Simulation summary

With HSE06, we obtain for a Ge dangling bond (backed by two Si and one Ge) near the interface of SiO2 on relaxed Si0.5Ge0.5(001) (0.9 Å into the Si0.5Ge0.5 from interface 1, Fermi level at the VBM of Si0.5Ge0.5, against H2 molecules) (remark: one site in one model; not checked against measurements) a formation energy in charge state +1, referenced to the H-passivated site of 1.40 eV, a formation energy in charge state 0, referenced to the H-passivated site of 1.00 eV and a formation energy in charge state -1, referenced to the H-passivated site of 1.30 eV.